DFT results

GGA-PBEsol gives Ag2Sb2SeS5 in Cm, #8 (at a pressure of 3 GPa) a N(E) within ~0.2 eV of EF of 0.487 states/eV per atom.
PET-OMat-S+D3(BJ) (machine-learned potential) gives HgCd2SSe2 in Cm, #8 a formation energy per atom of -0.45 eV/atom.
r²SCAN predicts that ScSe2 in Pmmn, #59 has an atomic volume of 20.4 Å³ per atom.
EV93 predicts that Sn3Bi2Se3Te3 in C2/m (+2% biaxial strain in the (010) plane) has a computed electronic band gap of 0.00 eV.